First-principles data

1. atomic P adsorbed on Rh(211): r²SCAN+rVV10//rev-vdW-DF2 (remark: the same calculation in rev-vdW-DF2 missed its lab check; the slab's lower magnetic state isn't used) formation energy relative to PH3(g) and H2(g) -3.16 eV
2. gaseous SiMe(OSiH3), name: methyl(siloxo)silicon: B2GP-PLYP-D3(BJ)//ωB97X-D3(BJ) (remark: not checked against measurements) ionization energy without geometry relaxation 8.34 eV, adiabatic ionization potential 7.79 eV, vertical first electron affinity 0.10 eV, EA_ad 0.33 eV, anion vertical detachment energy 0.59 eV
3. La-doped tetragonal (P42/nmc) Hf0.5Zr0.5O2 with La on 6.25% of cation sites and compensating vacancies on 1.56% of O sites, lattice-matched to the polar phase's (111) plane under -3% biaxial strain, own minimum-energy orientation, cation disorder from a single Hf15Zr15La2O63 SQS: HSE06 on r²SCAN+rVV10 geometries (remark: the same calculation in r2SCAN+rVV10 missed its lab check; the tetragonal cell is distorted, and is tetragonal only on average) energy relative to the polar orthorhombic Pca2_1 film -68.0 meV per formula unit
4. zinc-blende aluminum antimonide, C substituting for Sb, μi = μi(pure element) for every species: HSE06 (remark: not checked against measurements) midgap formation energy 1.84 eV, preferred defect charge q with the electron chemical potential at mid-gap -1 e, formation energy E_f of the defect with charge -1 for a Fermi level at the top of the valence band 2.71 eV
5. clean Pd(110) surface after uptake of 18.7 Cl atoms/nm², removal of one surface atom as PdCl2(g), surface area of 0.86 nm² per cell: r²SCAN+rVV10 (remark: not checked against measurements; a rebuilt layer, which a real surface needn't reach; an upper bound; its electronic state is in doubt; r2SCAN+rVV10's magnetism here may be an artefact) energy of removal at the most favourable site found, using surface ligands where any are needed 4.29 eV
6. single N atom interacting with a free-standing graphene sheet with one C vacancy: HSE06-D3(BJ) on r²SCAN+rVV10 geometries (remark: barely checked against measurements) E_bind at the global-minimum site (free-atom reference, bound states positive) 12.08 eV, energy relative to ½ N2 (at its deepest site) -7.21 eV, energy relative to an adatom on the pristine sheet (at its deepest site) -11.67 eV
7. B substituting for Si at the Σ3 (112)[1-10] symmetric tilt grain boundary in fluorite CoSi2, solute coverage 2.89 atoms/nm²: PBEsol + Landauer transport (remark: the same calculation in r2SCAN missed its lab check on pure metals' clean boundaries; may not be converged) change in specific resistance relative to the clean grain boundary 0.24 fΩ m², area-specific resistance 1.85 fΩ m², 1 − T̄ (T̄ = mean electron transmission probability) 60.2 %, Landauer conductance per unit cross-sectional area 0.3258 ×10¹⁵ S/m²
8. Si(CH3)(OH)2-NHSiH3 (solvent: water), reactant, before attack at the bond written as a dash: B3LYP-D4/C-PCM length of the Si–N bond to the leaving group 1.716 Å
9. clean (-111) surface of monoclinic ZrO2, ordered monolayer of the carboxylic acid C9H18O2 (R-COOH → RCOO* + H*, R = octyl, H* on a surface anion), 4.51 molecules/nm², 2 per cell: BEEF-vdW on rev-vdW-DF2 geometries (remark: not checked against measurements) grafting energy per molecule from the vapour onto the ungrafted surface (favourable when negative) -1.92 eV
10. rhodium aluminide in Pm-3m, Ti substituting for Rh: RPBE + defect scattering theory (remark: not checked against measurements; it's magnetic in only some functionals) Δρ0/c in the dilute limit 26.9 μΩ cm per at.%
11. monoclinic hafnium dioxide, Fe substituting for Hf, defect charge -1, spin magnetic moment 5 μB: r2SCAN Fe off-centering distance d_off 0.10 Å
12. the reaction SiCl2N(CH3)2* → SiClN(CH3)2* + Cl* on Ni/Si-terminated NiSi(111): harmonic transition-state theory on r²SCAN+rVV10//rev-vdW-DF2 (remark: the same calculation in rev-vdW-DF2 missed its lab check on barriers; the surface itself rearranges) log10 kb (s⁻¹ per site, unit coverages) at 300 °C -1.2
13. SiO2/Si(110) interface, Si atom (bonded to 3 O at 1.62 to 1.63 Å and 1 Si at 2.55 Å; 1.3 Å from the defect's centre; 5.3 Å into the amorphous SiO2 from the interface) at an O vacancy (charge 0; 5.5 Å into the amorphous SiO2 from the interface) in a stack: r²SCAN ΔSCF on HSE06 geometries (remark: atoms' shifts narrowly missed their lab check; one small model of the interface; the frozen core made Si's shifts 12% too large in test molecules; includes this model's interface dipole) BE(Si 2p) − mean BE(Si 2p inside defect-free Si) 3.57 eV
14. 4-monolayer MoSe2 film in the AbA/BcB/CaC/AbA configuration, registry given bottom first, anions in caps, symmetric dual-gate FET doping, electronic T = 300 K, frozen ions: LDA (remark: not checked against measurements) n_3/n_tot (layers numbered from the bottom) at electron doping n_tot = 1×10¹³ cm⁻² 0.23, n_4/n_tot (layers numbered from the bottom) at electron doping n_tot = 1×10¹³ cm⁻² 0.07, n_1/n_tot (layers numbered from the bottom) at electron doping n_tot = 3×10¹³ cm⁻² 0.31, n_2/n_tot (layers numbered from the bottom) at electron doping n_tot = 3×10¹³ cm⁻² 0.34, n_3/n_tot (layers numbered from the bottom) at electron doping n_tot = 3×10¹³ cm⁻² 0.24, n_4/n_tot (layers numbered from the bottom) at electron doping n_tot = 3×10¹³ cm⁻² 0.11
15. decomposition of surface-bound CCHCHC to 2 surface-bound CHC fragments on the Ru(10-11) facet: rev-vdW-DF2 (remark: not checked against measurements) reaction energy at infinite separation of the adsorbed species 0.20 eV
16. amorphous SiO2 with a methylated surface, used as a model of SiOCH, having 2.8 Si-CH3 and 1.4 OH per square nanometer, reaction OH* + HCOOH → O2CH* + H2O, 1.45 nm² supercell, gas pressure 10 Pa: transition-state theory on ωB97M-V//r²SCAN+rVV10 (remark: r2SCAN+rVV10 missed its lab check on sticking probabilities; one patch of a glass that a learned potential made; the saddle covers only part of the step; the slab may have a lower form) base-10 logarithm of the per-site net rate in s⁻¹ at 150 °C, assuming no competing reactions -4.2, base-10 logarithm of the per-site net rate in s⁻¹ at 250 °C, assuming no competing reactions -3.6, base-10 logarithm of the per-site net rate in s⁻¹ at 350 °C, assuming no competing reactions -3.1, base-10 logarithm of the per-site net rate in s⁻¹ at 450 °C, assuming no competing reactions -2.8
17. the aqueous cleavage of the Ge-H bond of GeH3-H by OH⁻, 3 further explicit waters, etchant at 1 mol/L, associative path: PBE0-D3(BJ)/SMD//B3LYP-D4 (remark: this method missed its lab check) G_rel of the reactant complex (RC) at 25 °C, with the infinitely separated reactants set to zero 28.5 kJ/mol, Gibbs energy change from the separated reactants to the first intermediate (adduct) at 25 °C 104.7 kJ/mol, free energy of intermediate 2, with the bond cleaved and a new group on the centre, relative to the isolated reactants at 25 °C 106.1 kJ/mol, free energy of the H-transfer transition state TS3 relative to the isolated reactants at 25 °C 107.4 kJ/mol, Gibbs free energy of the product complex relative to the separated reactants at 25 °C 20.7 kJ/mol
18. cubic gallium(III) arsenide, Ti substituting for Ga, charge state +1, free-carrier scattering neglected, defect concentration 1 × 10²⁰ cm⁻³: PBEsol (partly with r²SCAN force constants) + T-matrix and Boltzmann transport (remark: the same calculation in r2SCAN missed its lab check on dopants that give free carriers; from a small supercell, whose images affect the defect strongly) κ_lat at 300 K with the defects modeled as pure mass disorder 34.7 W/(m K)
19. bixbyite indium sesquioxide in Ia-3, Ni substituting for In, In site with S6 symmetry, charge state +1, free-carrier scattering neglected, defect concentration 1 × 10²⁰ cm⁻³: r²SCAN + T-matrix and Boltzmann transport (remark: this method missed its lab check on dopants that give free carriers; the change in the bonds probably reaches beyond the atoms calculated) κ_lat at 300 K with the defects modeled as pure mass disorder 13.1 W/(m K)
20. gas-phase reaction SiH3Cl → SiH2 + HCl: ωB97M-V magnitude of the imaginary frequency at the transition state 753 cm⁻¹, length of the breaking Si-Cl bond in the transition state 2.524 Å, length of the breaking Si-H bond in the transition state 1.761 Å, dTS(Cl-H), forming bond 1.448 Å
21. fcc metallic lead: RPBE (remark: not checked against measurements; the lattice has imaginary phonons at 295 K in one or more functionals) ρ₀λ product (constant mean free path approximation) 8.76 ×10⁻¹⁶ Ω m²
22. atomic O adsorbed on TiN(111), with a full layer of O in the places of the next N, and H on one O in three, coverage 1.08 per nm²: r²SCAN+rVV10 (remark: not checked against measurements; an idealized termination; a bond of the surface opens) adsorption energy E_ads (negative = exothermic) -6.28 eV, adsorption energy relative to ½ O2 -3.45 eV
23. titanium in P6_3/mmc, nitrogen atoms inserted at random interstitial positions, 6.2 defects per 100 lattice sites: PBEsol g(EF), electronic density of states per atom at the Fermi level 0.81 states/(eV atom)
24. YNiAl4 in Cmcm, r2SCAN structure, axes a < c < b: r²SCAN + spin-orbit coupling average Fermi velocity 6.45 ×10⁵ m/s
25. rutile TiO2 with 2 Al for Ti and 1 O vacancy in 8 formula units, lowest arrangement found, (110) film at +2% biaxial strain, space group Cm, the ideal rutile cell's axes a ≤ b, single domain at 0 K and fixed strain: PBEsol (remark: the same calculation in r2SCAN+rVV10 missed its lab check; the cell is polar, so this may be a frozen ferroelectric's response; undoped rutile TiO2 comes out much too soft) directionally averaged static relative permittivity εr 50.2, static dielectric constant perpendicular to the film 38.8, static κ along the a axis 44.3, b-axis static k value 44.3, εc(0) 62.0
26. amorphous indium gallium zinc oxide with an atomic ratio of In:Ga:Zn = 1:3:6, Ga atom (bonded to 4 O; 3.18 Å from the defect) at interstitial H (charge +1; as a hydroxyl; nearest metals Ga at 2.4 Å, Zn at 2.4 Å, Zn at 2.6 Å, Ga at 3.2 Å and Zn at 3.4 Å): r2SCAN (remark: not checked against measurements; a learned potential made the glass; without the cell's charged background, about 0.2 eV higher per unit of positive charge; with the core hole its sign may differ) initial-state gallium 1s core-electron binding energy minus its mean value in the film without defects 0.01 eV, initial-state Ga 1s core-level binding energy shift relative to the same atom in the defect-free structure 0.05 eV
27. non-polar orthorhombic (Pbcn) Hf0.5Zr0.5O2 with Sb on 6.25% of the cation sites and compensating vacancies on 1.56% of the O sites, stress-free, one quasi-random Hf15Zr15Sb2O63 cell: r²SCAN+rVV10 V/N_cation 36.74 Å^3
28. gas-phase dissociative electron attachment e⁻ + SiH2Me2 → SiHMe2 + H⁻: PBE0-D3(BJ)//ωB97X-D3(BJ) (remark: not checked against measurements) thermochemical threshold at 0 K 3.18 eV
29. reaction RhH(CO)4(g) + e⁻ → RhH(CO)3(g) + CO⁺(g) + 2e⁻: r²SCAN-D4//ωB97X-D3(BJ) (remark: not checked against measurements) thermochemical threshold at 0 K 14.85 eV
30. the gas-phase reaction HfCl4 + Si(NH2)4 → Hf(NHSi(NH2)3)Cl3 + HCl, second reactant: a molecular model of an amino group; surface modeled: silicon nitride: CCSD(T)//ωB97X-D3(BJ) (remark: not checked against measurements; the pair has a much lower bound form, so the molecule may stay on the site instead; the new group bends back onto the metal, which a surface may not allow) ΔH_rxn at 298 K -12.3 kJ/mol
31. the reaction SiClOC(CH3)(CHC(CH3)(O))* → acac* + SiCl* on Co/Si-terminated CoSi(100), acac: acetylacetonate: harmonic transition-state theory on optB88-vdW//rev-vdW-DF2 (remark: the same calculation in rev-vdW-DF2 missed its lab check on barriers; the saddle has no imaginary mode on a rigid slab) log10 of the forward rate constant in s⁻¹ at 200 °C 6.5, log10 of the forward rate constant in s⁻¹ at 300 °C 7.7, log10 of the forward rate constant in s⁻¹ at 400 °C 8.5, log10 kb (s⁻¹ per site, unit coverages) at 300 °C 9.8
32. the gas-phase dissociation HSCH2CH2SH⁺ → HSCHCH2SH + H⁺, parent molecule: 1,2-ethanedithiol: ωB97M-V//ωB97X-D3(BJ) (remark: not checked against measurements) dissociation energy at 0 K 8.84 eV